First-principles data

We ran r2SCAN+rVV10 on BiSiSe3 (space group R-3) and found that its heat of formation is -0.5 eV atom⁻¹. When Tutton salt Tl2Cu(SeO4)2·6H2O is calculated with r2SCAN, the heat of formation is -1.0 eV atom⁻¹. We ran r2SCAN on La3FeGaS7 (space group P63) and found that its heat of formation is -1.9 eV atom⁻¹. When a random alloy of Co0.75Fe0.25Si (space group P213) is calculated with r2SCAN, the heat of formation is -0.4 eV atom⁻¹. We ran r2SCAN on monoclinic Ga2S3 and found that its heat of formation is -0.8 eV atom⁻¹. In experiments on it, the formation enthalpy is -516.3 kJ/mol (298 K). When a random alloy of Pd0.062Cd0.938Se (space group P63mc) is calculated with r2SCAN+rVV10, the heat of formation is -0.7 eV atom⁻¹. We ran r2SCAN+U on a random alloy of LaGa0.125Ti0.875O3 (space group Pnma) and found that its heat of formation is -3.5 eV atom⁻¹. When a random alloy of Rh0.75Pd0.25Te (space group P63/mmc) is calculated with r2SCAN, the heat of formation is -0.3 eV atom⁻¹. When a random alloy of Mn0.062Sn0.938S (space group Pnma) is calculated with r2SCAN+rVV10, the heat of formation is -0.5 eV atom⁻¹. When SbTe2Se6 (space group C2/m) is calculated with r2SCAN+rVV10, the heat of formation is -0.1 eV atom⁻¹. When SrGe2I6 (space group C2/m) is calculated with r2SCAN+rVV10, the heat of formation is -0.8 eV atom⁻¹. When half-Heusler MgCuSb is calculated with r2SCAN, the heat of formation is -0.3 eV atom⁻¹.